Formula	Symmetry	Theory	Result
Ni₆Fe₄CoPt	No. 1	r2SCAN meta-GGA	volumetric mass density 9.984 g/cm3; ⟨dNN⟩ 2.454 angstrom; a-axis lattice constant 4.442 angstrom; length of lattice vector b 5.561 angstrom; c 6.190 angstrom; average distance between Co and its 12 nearest neighbours 2.514 angstrom
TiAuCu2	Fm-3m	r2SCAN meta-GGA	volumetric mass density 11.09 g/cm3; ⟨dNN⟩ 2.625 angstrom; a-axis lattice constant 6.063 angstrom; average distance between Ti and its 12 nearest neighbours 2.761 angstrom
Cd₂MgZn₃O₆	No. 8	GGA-PBEsol	volumetric mass density 5.722 g/cm3; ⟨dNN⟩ 2.004 angstrom; a-axis lattice constant 17.92 angstrom; length of lattice vector b 3.347 angstrom; c 5.238 angstrom; conventional unit-cell parameter β 90.04 °
Cd₂Ge₂PBi₂As	No. 5	GGA-PBEsol	volumetric mass density 6.560 g/cm3; ⟨dNN⟩ 2.526 angstrom; a-axis lattice constant 13.41 angstrom; length of lattice vector b 6.301 angstrom; c 5.934 angstrom; conventional unit-cell parameter β 115.5 °
Fe5S4	I4/m	GGA-PBEsol	volumetric mass density 6.231 g/cm3; ⟨dNN⟩ 2.134 angstrom; a-axis lattice constant 8.068 angstrom; c 3.337 angstrom; average distance between Fe and its 7 nearest neighbours 2.358 angstrom
Rb₄Mg₂IClBr₆	No. 12	HSE06 hybrid DFT	volumetric mass density 3.430 g/cm3; ⟨dNN⟩ 2.880 angstrom; a-axis lattice constant 7.674 angstrom; length of lattice vector b 16.98 angstrom; c 7.670 angstrom; conventional unit-cell parameter β 90.44 °
Zr₃TiB₂	No. 8	r2SCAN meta-GGA	volumetric mass density 5.943 g/cm3; ⟨dNN⟩ 2.274 angstrom; a-axis lattice constant 12.22 angstrom; length of lattice vector b 3.222 angstrom; c 4.963 angstrom; conventional unit-cell parameter β 101.1 °
Li₂AgAsSe₃S	No. 8	GGA-PBEsol	volumetric mass density 4.290 g/cm3; ⟨dNN⟩ 2.342 angstrom; a-axis lattice constant 8.093 angstrom; length of lattice vector b 8.211 angstrom; c 6.688 angstrom; conventional unit-cell parameter β 125.8 °
Hg2Mg3STe3Se	Pm	r2SCAN meta-GGA	volumetric mass density 5.216 g/cm3; ⟨dNN⟩ 2.642 angstrom; a-axis lattice constant 7.687 angstrom; length of lattice vector b 4.448 angstrom; c 18.20 angstrom; conventional unit-cell parameter β 97.97 °
La₂Lu₄IrTe₂	No. 38	GGA-PBEsol	volumetric mass density 10.10 g/cm3; ⟨dNN⟩ 2.975 angstrom; a-axis lattice constant 3.859 angstrom; length of lattice vector b 14.18 angstrom; c 8.567 angstrom; average distance between La and its 2 nearest neighbours 2.937 angstrom
BaCa7Pb16	Pm	r2SCAN meta-GGA	volumetric mass density 8.108 g/cm3; ⟨dNN⟩ 3.218 angstrom; a-axis lattice constant 9.258 angstrom; length of lattice vector b 7.038 angstrom; c 11.74 angstrom; conventional unit-cell parameter β 92.54 °
Sc₃Ni₃Li₂ZnAl₃	No. 44	r2SCAN meta-GGA	volumetric mass density 4.491 g/cm3; ⟨dNN⟩ 2.641 angstrom; a-axis lattice constant 4.325 angstrom; length of lattice vector b 13.04 angstrom; c 6.179 angstrom; average distance between Zn and its 8 nearest neighbours 2.678 angstrom
Hf4Ta4Te3Se	I4mm	r2SCAN+D3(BJ)	volumetric mass density 11.83 g/cm3; ⟨dNN⟩ 2.838 angstrom; a-axis lattice constant 5.035 angstrom; c 21.03 angstrom; average distance between Se and its 5 nearest neighbours 2.735 angstrom; average distance between Te and its 5 nearest neighbours 2.925 angstrom
HfZrAl	No. 194	r2SCAN meta-GGA	volumetric mass density 8.151 g/cm3; ⟨dNN⟩ 2.856 angstrom; a-axis lattice constant 4.857 angstrom; c 5.918 angstrom; average distance between Zr and its 11 nearest neighbours 3.132 angstrom; average distance between Hf and its 11 nearest neighbours 3.032 angstrom
Al₂Mo₄W	No. 160	r2SCAN meta-GGA	volumetric mass density 9.526 g/cm3; ⟨dNN⟩ 2.625 angstrom; a-axis lattice constant 4.446 angstrom; c 18.99 angstrom; average distance between W and its 8 nearest neighbours 2.727 angstrom; average distance between Mo and its 8 nearest neighbours 2.705 angstrom
Sc₄TaP₅	No. 71	r2SCAN meta-GGA	volumetric mass density 4.751 g/cm3; ⟨dNN⟩ 2.600 angstrom; a-axis lattice constant 3.706 angstrom; length of lattice vector b 5.226 angstrom; c 18.61 angstrom; average distance between P and its 6 nearest neighbours 2.622 angstrom